Calculated properties

With LAK on r2SCAN geometries, we obtain for an O atom (bonded to 2 Ga and 2 Zn at 1.87 to 2.09 Å) in amorphous Ga-Zn-O with Ga:Zn = 2:1 (no defects, quench #2) (remark: such values missed their lab check; a learned potential made the glass) an oxygen-17 quadrupolar coupling C_Q of 3.37 MHz.
With r²SCAN, we obtain for an O atom (bonded to 2 In, 1 Ga and 1 Zn; to 1 In, 1 Ga and 1 Zn without the defect; 2.64 Å from the defect) at interstitial H (charge -1; as H on metal; nearest metals Ga at 1.6 Å, In at 2.2 Å, Zn at 3.2 Å, Zn at 3.3 Å and Zn at 3.3 Å) in a-In–Ga–Zn–O with cation ratio In:Ga:Zn = 3:1:2 (remark: such values missed their lab check; a learned potential made the glass; usually not the lowest form at this charge) an oxygen-17 quadrupolar coupling C_Q of 1.49 MHz and an asymmetry parameter of the nuclear quadrupole interaction of 0.56.
Calculations on an O atom (bonded to 3 In and 1 Zn; 3.66 Å from the defect) at interstitial H (charge +1; as a hydroxyl; nearest metals Zn at 2.2 Å, Ga at 2.3 Å, In at 2.4 Å, In at 2.6 Å and Zn at 2.7 Å) in InGaZnO4 (amorphous) with HSE06 on r2SCAN geometries (remark: such values missed their lab check; a learned potential made the glass; the sign means little, as η is near 1) yield an oxygen-17 quadrupolar coupling C_Q of -1.81 MHz.
Calculations on an O atom (bonded to 2 In, 1 Ga and 1 Zn; 2.48 Å from the defect) at interstitial H (charge -1; as a hydroxyl; nearest metals In at 2.6 Å, Ga at 2.7 Å, In at 2.7 Å, In at 2.7 Å and In at 2.8 Å) in a-In–Ga–Zn–O with cation ratio In:Ga:Zn = 10:1:1 with r²SCAN (remark: such values missed their lab check; a learned potential made the glass; it may ionize in a larger cell; metals trap two of the electrons, and in HSE06 such forms are almost never as stable as charge +1) yield an oxygen-17 quadrupolar coupling C_Q of -2.62 MHz and an asymmetry parameter of the nuclear quadrupole interaction of 0.71.